According to r²SCAN+rVV10 on r²SCAN geometries, one impact of a neutral 35 eV Ar atom on clean Si0.5Ge0.5(100) p(2x2) slab with tilted dimers (incident along the normal, aimed at a point 0.1 Å from the middle of the widest gap between the top atoms, on a line that passes 0.51 Å from Ge 2.9 Å below the top and 1.52 Å from Ge 4.3 Å below the top, slab at 0 K, at the moment of the greatest force on the projectile) (remark: not checked against measurements; one trajectory, not a mean) has a potential energy with respect to the substrate at rest and the projectile at infinite separation of 20.84 eV.
At the r2SCAN level, one impact of a neutral 25 eV Ne atom on initially bare Si(100), with buckled dimers (p(2×2)), after adding 13.5 F per nm² (incident along the normal, aimed at a point 0.1 Å from the highest Si atom, on a line that passes 1.30 Å from F 0.8 Å above the top and 1.50 Å from F 0.6 Å above the top, slab at 0 K, at the moment of the greatest force on the projectile) (remark: not checked against measurements; one trajectory, not a mean) shows a potential energy with respect to the substrate at rest and the projectile at infinite separation of 15.31 eV.
At the r2SCAN level, one impact of a neutral 50 eV Ar atom on clean W(110) (incident at 30° from the normal, on a line that passes 0.55 Å from W at the top and 0.63 Å from W 2.1 Å below the top, slab at 0 K, at the moment of the greatest force on the projectile) (remark: not checked against measurements; one trajectory, not a mean) shows a potential energy with respect to the substrate at rest and the projectile at infinite separation of 34.75 eV.
At the RPBE on r²SCAN geometries level, one impact of a neutral 25 eV Ar atom on bare (-111)-oriented monoclinic HfO2 surface (incident at 30° from the normal, on a line that passes 1.97 Å from O 1.0 Å below the top and 0.48 Å from Hf 1.5 Å below the top, slab at 0 K, at the moment of the greatest force on the projectile) (remark: not checked against measurements; one trajectory, not a mean) shows a potential energy with respect to the substrate at rest and the projectile at infinite separation of 18.28 eV.
According to r²SCAN+rVV10 on r²SCAN geometries, one impact of a neutral 25 eV Ar atom on bare TiN(100) surface (incident along the normal, on a line that passes 0.63 Å from N at the top and 1.49 Å from Ti 0.2 Å below the top, slab at 0 K, at the moment of the greatest force on the projectile) (remark: not checked against measurements; one trajectory, not a mean) has a potential energy with respect to the substrate at rest and the projectile at infinite separation of 14.52 eV.
At the RPBE on r²SCAN geometries level, one impact of a neutral 25 eV Ar atom on bare MgO(100) surface (incident along the normal, aimed at a point 0.1 Å from the highest atom, which is O, on a line that passes 0.09 Å from O at the top and 0.10 Å from Mg 2.1 Å below the top, slab at 0 K, at the moment of the greatest force on the projectile) (remark: not checked against measurements; one trajectory, not a mean) shows a potential energy with respect to the substrate at rest and the projectile at infinite separation of 9.63 eV.
According to PBEsol on r²SCAN geometries, one impact of a neutral 50 eV Ar atom on free monolayer of h-BN (incident at 75° from the normal, on a line that passes 1.94 Å from N at the top and 1.56 Å from B at the top, slab at 0 K, at the moment of the greatest force on the projectile) (remark: not checked against measurements; one trajectory, not a mean) has a potential energy with respect to the substrate at rest and the projectile at infinite separation of 2.79 eV.
At the RPBE on r²SCAN geometries level, one impact of a neutral 15 eV Ar atom on pristine Ge(100) in the p(2×2) asymmetric-dimer structure (incident along the normal, aimed at a point 0.1 Å from the middle of the widest gap between the top atoms, on a line that passes 1.88 Å from Ge 1.6 Å below the top and 0.26 Å from Ge 3.0 Å below the top, slab at 0 K, at the moment of the greatest force on the projectile) (remark: not checked against measurements; one trajectory, not a mean) shows a potential energy with respect to the substrate at rest and the projectile at infinite separation of 11.36 eV.
At the r²SCAN+rVV10 on r²SCAN geometries level, one impact of a neutral 15 eV Ar atom on bare amorphous Al2O3 (incident along the normal, aimed at a point 0.1 Å from the highest atom, which is O, on a line that passes 0.10 Å from O at the top and 1.49 Å from Al 0.5 Å below the top, slab at 0 K, at the moment of the greatest force on the projectile) (remark: not checked against measurements; one trajectory, not a mean; a learned potential made the glass) shows a potential energy with respect to the substrate at rest and the projectile at infinite separation of 5.37 eV.
At the r2SCAN level, one impact of a neutral 25 eV Ne atom on rearranged a-Si3N4 slab with NH2 and NH species (incident along the normal, aimed at a point 0.1 Å from the highest Si atom, on a line that passes 0.60 Å from H 0.7 Å above the top and 0.66 Å from N at the top, slab at 0 K, at the moment of the greatest force on the projectile) (remark: not checked against measurements; one trajectory, not a mean; a learned potential made the glass) shows a potential energy with respect to the substrate at rest and the projectile at infinite separation of 8.71 eV.
At the r²SCAN+rVV10 on r²SCAN geometries level, one impact of a neutral 5 eV H atom on clean Ru(0001) (incident along the normal, on a line that passes 0.77 Å from Ru at the top and 1.30 Å from Ru 2.0 Å below the top, slab at 0 K, at the moment of the greatest force on the projectile) (remark: not checked against measurements; one trajectory, not a mean; leaves out the loss to the electrons, which may be larger) shows a potential energy with respect to the substrate at rest and the projectile at infinite separation of 2.05 eV.
At the RPBE on r²SCAN geometries level, one impact of a neutral 25 eV Ar atom on bare amorphous InGaZnO4 (incident along the normal, aimed at a point 0.1 Å from the middle of the widest gap between the top atoms, on a line that passes 1.13 Å from O 1.8 Å below the top and 1.83 Å from Zn 2.4 Å below the top, slab at 0 K, at the moment of the greatest force on the projectile) (remark: not checked against measurements; one trajectory, not a mean; a learned potential made the glass) shows a potential energy with respect to the substrate at rest and the projectile at infinite separation of 14.66 eV.